Calculations on near-interfacial O_i defect in an a-HfO2/a-In3GaZn2O8 stack (0.9 Å into the amorphous HfO2 from interface 1, bonded to 2 Hf + 1 O at charge +1, bonded to 1 Hf + 1 In + 1 Zn at charge -2) with HISS (remark: one site in one model; a metastable level in HSE06; the same calculation in HSE06 missed its lab check) yield a transition level above valence band of amorphous In3GaZn2O8 (0/-1) of 2.57 eV and a transition level above valence band of amorphous In3GaZn2O8 (-1/-2) of 1.65 eV. With r²SCAN, we obtain for interstitial H near the interface of amorphous Al2O3 on amorphous In3GaZn2O8 (3.2 Å into the amorphous Al2O3 from interface 1, bonded to 1 O at charge +1, bonded to 2 Al + 1 Zn at charge -1) (remark: one site in one model; one charge is only metastable; the same calculation in HSE06 missed its lab check) a transition level above valence band of amorphous In3GaZn2O8 (+1/0) of 4.41 eV.